DFT results

- Co$_2$Ir$_3$ (01$\bar{1}$2) (R$\bar{3}$m, No. 166), outermost layer half a plane of Ir, subsurface Co, Ir and Ir: r2SCAN surface energy 2.6 J/m2
- InLaPd$_2$ (0001) (P6$_3$/mmc, No. 194), outermost layer half a plane of Pd, subsurface In and, on the other side, outermost layer half a plane of Pd, subsurface La: r2SCAN mean surface energy 1.13 J/m², mean tensile surface stress averaged over directions 0.8 N/m
- LaRh$_3$Si$_2$ (10$\bar{1}$0) (P6/mmm, No. 191), outermost layer half a plane of LaRh, subsurface Si: r2SCAN work function 2.8 eV
- GeO$_8$Zr$_3$ (I$\bar{4}$2m, No. 121), zirconium vacancy ($\mathrm{V_{Zr}}$), Wyck. 4d, x/a = 0, y/b = 0.5, z/c = 0.25: r²SCAN with HSE06 band edges unpaired electrons (charge +4) 0.00, unpaired electrons (charge +3) 1, unpaired electrons (charge +1) 1, unpaired electrons (charge 0) 0.00, unpaired electrons (charge -1) 1, unpaired electrons (charge -2) 0.00
- alpha-Al$_4$C$_4$Si, titanium-on-aluminum substitution ($\mathrm{Ti_{Al}}$), 2b site at fractional coordinates 1/3, 2/3, 0.08, optimal growth conditions for forming this defect: r²SCAN with HSE06 band edges (remark: further charges may be stable) formation energy with Fermi level at valence band top (charge +1) 0.01 eV, formation energy with Fermi level at valence band top (charge 0) 1.93 eV
- Rh$_5$Sc$_4$Ta (P4/mmm, No. 123), neutral scandium vacancy ($\mathrm{V_{Sc}}$), Wyckoff site 2g, x = 0, y = 0, z = 0.2, scandium-rich environment: r2SCAN unrelaxed formation energy 3.11 eV, change of net moment 0.0 μB
- Bi2Cu3O8 (P21/c), (010) surface, ending in Bi over O and, on the other side, ending in Cu2O4 over Bi: r2SCAN mean surface energy 0.40 J/m², mean tensile surface stress averaged over directions 1.1 N/m
- open-framework Si (Si24) (Cmcm), (011) surface, ending in Si over Si and Si: r2SCAN surface energy 1.4 J/m2 [measured: Si (Fd-3m): surface energy = 1.24 J/m²]